First-principles data

aqueous conversion of [AlF3(OH)]⁻ (tetrahedral, singlet) to [AlF3(OH)(H2O)]⁻ (trigonal bipyramidal, singlet), balanced with H2O(l) by LC-ωPBE-D3(BJ)/SMD//B3LYP-D4 with no outer waters (remark: not checked against measurements) -> standard Gibbs energy difference (products − reactants) at 25 °C 29.4 kJ mol⁻¹
the aqueous conversion of [MoO2(C2O4)(OH)(H2O)]⁻ (distorted octahedral, singlet, ligand bound by 2 carboxyl O) to [MoO2(C2O4)(OH)]⁻ (trigonal bipyramidal, singlet, ligand bound by 2 carboxyl O), balanced by liquid water; ligand, in any protonation state: oxalate by LC-ωPBE-D3(BJ)/SMD//B3LYP-D4 with no outer waters (remark: not checked against measurements) -> standard Gibbs energy difference (products − reactants) at 25 °C -1.7 kJ mol⁻¹
aqueous conversion of [In(NH2OH)(H2O)5]³⁺ (octahedral, singlet, ligand bound by 1 O on N, protonated at amine N) to [In(NH2OH)(H2O)6]³⁺ (capped trigonal prismatic, singlet, ligand bound by 1 O on N, protonated at amine N), balanced by liquid water; ligand, in any protonation state: hydroxylamine by ωB97M-V/SMD//B3LYP-D4 with 12 explicit outer waters and a learned potential's vibrations (remark: not checked against measurements; unsure by about 10 kJ/mol) -> standard Gibbs energy difference (products − reactants) at 25 °C 33.0 kJ mol⁻¹
aqueous conversion of [Hg(H2O)6]²⁺ (octahedral, singlet) to [Hg(H2O)7]²⁺ (capped octahedral, singlet), balanced with H2O(l) by LC-ωPBE-D3(BJ)/SMD//B3LYP-D4 with no outer waters (remark: not checked against measurements) -> standard Gibbs energy difference (products − reactants) at 25 °C 9.9 kJ mol⁻¹
the aqueous conversion of [Co(CH5N)(H2O)5]²⁺ (octahedral, quartet, ligand bound by 1 amine N) to [Co(CH5N)(H2O)4]²⁺ (trigonal bipyramidal, quartet, ligand bound by 1 amine N), balanced by liquid water; ligand, in any protonation state: methylamine by LC-ωPBE-D3(BJ)/SMD//B3LYP-D4 with no outer waters (remark: not checked against measurements) -> standard Gibbs energy difference (products − reactants) at 25 °C 16.4 kJ mol⁻¹
aqueous conversion of [Co(C2H3N3)2(H2O)4]²⁺ (octahedral, quartet, ligand bound by 2 ring N, protonated at ring N ×2) to [Co(C2H3N3)2(H2O)3]²⁺ (trigonal bipyramidal, quartet, ligand bound by 2 ring N, protonated at ring N ×2), balanced by liquid water; ligand, in any protonation state: 1,2,4-triazole by ωB97M-V/SMD//B3LYP-D4 with no outer waters (remark: not checked against measurements) -> standard Gibbs energy difference (products − reactants) at 25 °C 21.4 kJ mol⁻¹
the aqueous conversion of C6H8NO6⁻ (singlet, protonated at amine N and carboxyl O) to C6H8NO6⁻ (singlet, closed by a hydrogen bond from an acidic OH to another of its oxygens, protonated at amine N and carboxyl O), ligand, in any protonation state: nitrilotriacetate by LC-ωPBE-D3(BJ)/SMD//B3LYP-D4 with no outer waters (remark: not checked against measurements) -> standard Gibbs energy difference (products − reactants) at 25 °C 3.1 kJ mol⁻¹
aqueous conversion of [Co(NH3)3(OH)]⁺ (tetrahedral, quartet) to [Co(NH3)3(OH)(H2O)]⁺ (square pyramidal, doublet), balanced with H2O(l) by LC-ωPBE-D3(BJ)/SMD//B3LYP-D4 with no outer waters (remark: not checked against measurements) -> standard Gibbs energy difference (products − reactants) at 25 °C 55.7 kJ mol⁻¹